{"formula": "GaGe2Si2As", "sg": "P3m1, #156", "case": "temperature: 300", "xc": "Boltzmann equation in r2SCAN", "mean lattice thermal conductivity in r2SCAN at 300 K [W/(m K)]": 51.6, "lattice thermal conductivity in its worst direction at 300 K by the Boltzmann equation in r2SCAN [W/(m K)]": 42.82, "ratio of the best direction's lattice thermal conductivity to the worst's at 300 K by the Boltzmann equation in r2SCAN": 1.31, "mean width of the phonons, as a share of their frequency, at 300 K by the Boltzmann equation in r2SCAN [%]": 0.28, "share of the lattice thermal conductivity that is tunnelling between modes at 300 K by the Boltzmann equation in r2SCAN [%]": 0.32}
{"formula": "calcite-type AlBO3", "sg": "R-3c", "case": "temperature: 300", "xc": "Boltzmann equation in r2SCAN", "mean lattice thermal conductivity in r2SCAN at 300 K [W/(m K)]": 44.3, "lattice thermal conductivity in its worst direction at 300 K by the Boltzmann equation in r2SCAN [W/(m K)]": 42.53, "ratio of the best direction's lattice thermal conductivity to the worst's at 300 K by the Boltzmann equation in r2SCAN": 1.06, "mean width of the phonons, as a share of their frequency, at 300 K by the Boltzmann equation in r2SCAN [%]": 0.55, "share of the lattice thermal conductivity that is tunnelling between modes at 300 K by the Boltzmann equation in r2SCAN [%]": 1.03}
{"formula": "Zr4O5N2", "sg": "Fmm2, #42", "case": "temperature: 300", "xc": "Boltzmann equation in r2SCAN", "mean lattice thermal conductivity in r2SCAN at 300 K [W/(m K)]": 4.3, "lattice thermal conductivity in its worst direction at 300 K by the Boltzmann equation in r2SCAN [W/(m K)]": 4.03, "ratio of the best direction's lattice thermal conductivity to the worst's at 300 K by the Boltzmann equation in r2SCAN": 1.11, "mean width of the phonons, as a share of their frequency, in r2SCAN at 300 K [%]": 2.7, "share of the lattice thermal conductivity that is tunnelling between modes at 300 K by the Boltzmann equation in r2SCAN [%]": 21.19}
{"formula": "TiGe3O8", "sg": "Cmmm, #65", "case": "temperature: 300", "xc": "Boltzmann equation in r2SCAN", "mean lattice thermal conductivity in r2SCAN at 300 K [W/(m K)]": 23.6, "lattice thermal conductivity in its worst direction at 300 K by the Boltzmann equation in r2SCAN [W/(m K)]": 20.68, "ratio of the best direction's lattice thermal conductivity to the worst's at 300 K by the Boltzmann equation in r2SCAN": 1.42, "mean width of the phonons, as a share of their frequency, at 300 K by the Boltzmann equation in r2SCAN [%]": 1.42, "share of the lattice thermal conductivity that is tunnelling between modes at 300 K by the Boltzmann equation in r2SCAN [%]": 2.67}
{"formula": "GeRe2O6", "sg": "P-31m", "case": "temperature: 300", "xc": "Boltzmann equation in r2SCAN", "mean lattice thermal conductivity in r2SCAN at 300 K [W/(m K)]": 37.7, "lattice thermal conductivity in its worst direction at 300 K by the Boltzmann equation in r2SCAN [W/(m K)]": 34.48, "ratio of the best direction's lattice thermal conductivity to the worst's at 300 K by the Boltzmann equation in r2SCAN": 1.14, "mean width of the phonons, as a share of their frequency, at 300 K by the Boltzmann equation in r2SCAN [%]": 0.40, "share of the lattice thermal conductivity that is tunnelling between modes at 300 K by the Boltzmann equation in r2SCAN [%]": 0.00}
{"formula": "LiGaGe2N4", "sg": "I-4, #82", "case": "temperature: 300", "xc": "Boltzmann equation in r2SCAN", "mean lattice thermal conductivity in r2SCAN at 300 K [W/(m K)]": 73.4, "lattice thermal conductivity in its worst direction at 300 K by the Boltzmann equation in r2SCAN [W/(m K)]": 68.49, "ratio of the best direction's lattice thermal conductivity to the worst's at 300 K by the Boltzmann equation in r2SCAN": 1.22, "mean width of the phonons, as a share of their frequency, at 300 K by the Boltzmann equation in r2SCAN [%]": 0.33, "share of the lattice thermal conductivity that is tunnelling between modes at 300 K by the Boltzmann equation in r2SCAN [%]": 0.14}
{"formula": "CuBe18BSe20", "sg": "P-42m, #111", "case": "temperature: 300", "xc": "Boltzmann equation in r2SCAN", "mean lattice thermal conductivity in r2SCAN at 300 K [W/(m K)]": 37.6, "lattice thermal conductivity in its worst direction at 300 K by the Boltzmann equation in r2SCAN [W/(m K)]": 25.35, "ratio of the best direction's lattice thermal conductivity to the worst's at 300 K by the Boltzmann equation in r2SCAN": 1.72, "mean width of the phonons, as a share of their frequency, at 300 K by the Boltzmann equation in r2SCAN [%]": 0.28}
{"formula": "B9C2N9", "sg": "R3m, #160", "case": "temperature: 300", "xc": "Boltzmann equation in r2SCAN", "mean lattice thermal conductivity in r2SCAN at 300 K [W/(m K)]": 688.9, "mean width of the phonons, as a share of their frequency, at 300 K by the Boltzmann equation in r2SCAN [%]": 0.04}